Computed values

When monoclinic (P21/c) HfO2 with Ca on 3.12% of the cation sites, compensating vacancies on 1.56% of the O sites and uncompensated vacancies on 1.56% of the O sites (stress-free, one quasi-random Hf31CaO62 cell) is calculated with r2SCAN (remark: not checked against measurements), the smallest pseudocubic lattice constant is 5.122 Å, the intermediate edge length of the pseudocubic cell is 5.183 Å and the longest edge of the pseudocubic cell is 5.300 Å.

When Sm-doped monoclinic ZrO2 (P21/c) with Sm on 12.5% of cation sites and charge-compensating vacancies on 3.12% of O sites (fully relaxed, single Zr28Sm4O62 SQS) is calculated with r2SCAN+rVV10 (remark: not checked against measurements), the smallest pseudocubic lattice constant is 5.189 Å, the intermediate edge length of the pseudocubic cell is 5.257 Å and the longest edge of the pseudocubic cell is 5.338 Å.

When monoclinic (P21/c) ZrO2 where Y and Ge occupy 12.5% and 6.25% of the cation sites and compensating vacancies occupy 3.12% of the O sites (fully relaxed, single Zr26Y4Ge2O62 SQS) is calculated with r2SCAN+rVV10 (remark: not checked against measurements), the smallest pseudocubic lattice constant is 5.149 Å, the intermediate edge length of the pseudocubic cell is 5.191 Å and the longest edge of the pseudocubic cell is 5.367 Å.

When HfO2, tetragonal, S.G. P42/nmc, 6.25% of cation sites occupied by Si (in-plane lattice fixed to the polar phase's (111) plane at +3% biaxial strain, most stable orientation of this phase, one Hf30Si2O64 special quasirandom structure) is calculated with r2SCAN+rVV10 (remark: not checked against measurements; the tetragonal cell is distorted, and is tetragonal only on average), the smallest pseudocubic lattice constant is 5.043 Å, the intermediate edge length of the pseudocubic cell is 5.136 Å and the longest edge of the pseudocubic cell is 5.215 Å.